{"formula": "Co5Fe4Ti", "sg": "P4/m", "xc": "r2SCAN meta-GGA", "ρ_calc [g/cm³]": 7.96, "energy relative to competing phases [meV/atom]": 16, "cohesive energy of the solid [eV/atom]": 4.94, "total DOS at the Fermi energy [per eV per atom]": 0.36}
{"formula": "AlBiBr6", "sg": "P-1", "xc": "DFT (PBE)", "E_form [eV/atom]": -0.9}
{"formula": "Ba3Ti2Os2O12", "sg": "Pn-3m", "xc": "r2SCAN meta-GGA", "E_form [eV/atom]": -2.5}
{"formula": "FeKTe2", "sg": "C2/m", "xc": "r2SCAN meta-GGA", "energy relative to competing phases [meV/atom]": 11}
{"formula": "KCoTeCl", "sg": "P4/nmm", "xc": "r2SCAN+rVV10", "net magnetization [μ_B/atom]": 0.0}
{"formula": "Fe3Si", "sg": "Fm-3m", "measured": "formation enthalpy = -94.13 kJ/mol", "xc": "DFT (PBE)", "E_form [eV/atom]": -0.3}
{"formula": "CaMg2P2", "sg": "P-3m1", "xc": "r2SCAN meta-GGA", "ρ_calc [g/cm³]": 2.32, "cohesive energy of the solid [eV/atom]": 3.60}
{"formula": "AuCl6FeRb2", "sg": "I4/mmm", "xc": "r2SCAN+rVV10", "E_form [eV/atom]": -1.4}
{"formula": "CF2Sc2 MXene", "xc": "DFT (PBE)", "E_form [eV/atom]": -2.4}
{"formula": "Pb3Cr2O8", "sg": "C2/c", "case": "bands: r2scan", "xc": "r2SCAN meta-GGA", "frontier d-band width W [eV]": 0.85, "t_max (frontier d bands) [eV]": 0.088, "electronic dimensionality from the connectivity of the dominant hopping integrals": 3, "spread in frontier d-orbital energies εd [eV]": 0.12}
{"formula": "KCrPO4", "sg": "Pmn21", "xc": "r2SCAN+U", "ρ_calc [g/cm³]": 2.90, "energy relative to competing phases [meV/atom]": 66}
{"formula": "FeSb3Zr5", "sg": "P63/mcm", "xc": "r2SCAN meta-GGA", "ρ_calc [g/cm³]": 7.76, "energy relative to competing phases [meV/atom]": 19, "cohesive energy of the solid [eV/atom]": 5.22, "total DOS at the Fermi energy [per eV per atom]": 0.56}
{"formula": "BBaFeO4", "sg": "P312", "xc": "r2SCAN+U", "E_form [eV/atom]": -2.5}
{"formula": "Cl2Cr", "sg": "Pnnm", "xc": "r2SCAN+rVV10", "calculated lowest direct bandgap [eV]": 1.40}
{"formula": "Ru2SbTi", "sg": "I4/mmm", "xc": "r2SCAN meta-GGA", "net magnetization [μ_B/atom]": 0.0}
{"formula": "CdCuS2Tl", "sg": "I-4m2", "xc": "r2SCAN meta-GGA", "atomic volume [A^3/atom]": 22}
{"formula": "Cs3Cu6O8", "sg": "P2/m", "xc": "r2SCAN meta-GGA", "atomic volume [A^3/atom]": 18}
{"formula": "LiMg5Mn2Se8", "sg": "I-4m2", "xc": "r2SCAN meta-GGA", "ρ_calc [g/cm³]": 3.53, "cohesive energy of the solid [eV/atom]": 3.53, "total DOS at the Fermi energy [per eV per atom]": 0.342}
{"formula": "CuGeLi", "sg": "P4/nmm", "xc": "r2SCAN meta-GGA", "atomic volume [A^3/atom]": 16}
{"formula": "AuBrCs2O2", "sg": "Cmcm", "xc": "r2SCAN+rVV10", "net magnetization [μ_B/atom]": 0.0}
{"formula": "rutile O2Sn", "sg": "P42/mnm", "xc": "G0W0 from r2SCAN, before the exciton", "calculated Eg (G0W0, no excitonic correction) [eV]": 3.41}
{"formula": "Na2Se3Si", "sg": "Cc", "xc": "r2SCAN meta-GGA", "bulk modulus B0 [GPa]": 21}
{"formula": "alpha-Br3Ru", "xc": "r2SCAN+rVV10", "net magnetization [μ_B/atom]": 0.0}
{"formula": "KSr2CoO4", "sg": "C2/c", "xc": "r2SCAN+U", "atomic volume [A^3/atom]": 16}
{"formula": "CaRu2", "sg": "P63/mmc", "xc": "DFT (PBEsol)", "atomic volume [A^3/atom]": 17}
{"formula": "H2O2V", "sg": "P-3m1", "xc": "HSE06+D3", "largest local moment [μB]": 2.24, "magnetization [T]": 0.00, "energy gain of the FM state over the most stable alternative spin configuration [meV per magnetic atom]": -69}
{"formula": "AsISe", "sg": "P3m1", "case": "compare: elements", "xc": "BEEF-vdW", "E_f (BEEF-vdW) [eV/atom]": -0.119, "σ(ΔEf) over the BEEF-vdW ensemble [eV/atom]": 0.040}
{"formula": "AgAlEu2Sn2", "sg": "P3m1", "xc": "r2SCAN+rVV10", "remark": "the magnetic order is undecided", "net magnetization [μ_B/atom]": 2.3}
{"formula": "K2HfS3", "sg": "C2/m", "xc": "G0W0 with the Bethe-Salpeter equation (from r2SCAN)", "remark": "estimated for the indirect exciton, with the direct one at 3.62 eV", "calculated optical band gap (G0W0-BSE) [eV]": 3.52}
{"formula": "BeO3Si", "sg": "R-3c", "xc": "DFT (PBE)", "E_form [eV/atom]": -2.5}
{"formula": "BaLi2Se4Ti", "sg": "Fddd", "xc": "DFT (PBE)", "E_form [eV/atom]": -1.4}
{"formula": "O6Rb2RuTa", "sg": "Imma", "xc": "r2SCAN+rVV10", "E_form [eV/atom]": -2.1}